A surface Mg atom (bonded to 5 O, and to Cl of the adsorbate; 0.1 Å above the adsorbate-free surface's top heavy atom; one of 2 alike) beside intact adsorbed SiH2Cl2 on clean MgO(100) (coverage 0.71 per nm²) was studied in r2SCAN on r2SCAN+rVV10 geometries (remark: a bond of the surface opens), where its ground-state Bader charge of Mg equals 1.68 e and its net Bader charge of the core-ionized magnesium atom, core-hole charge included equals 2.27 e.